{"compound": "Ge2Bi2Te5", "space_group": "Cm", "system": "+0.75% uniaxial strain along [100]", "method": "PBEsol", "remark": "doubtful: the gap is so narrow that the bands may be crossed or inverted", "calculated bandgap [eV]": 0.12}
{"compound": "Ga5AlAs6", "space_group": "Cm", "method": "PBE", "cell volume per atom [Å3/atom]": 24.2}